MACE-MPA-0 (machine-learned potential) predicts that CuAgGa2S2Se2 (space group P1) (fixed CuAgIn2S2Se2 cell) (remark: without LO-TO splitting) has an ω_max(Γ) of 247 1/cm.

PBEsol predicts that TiVAlN (space group P-6m2) (remark: without LO-TO splitting) has an ω_max(Γ) of 636 1/cm.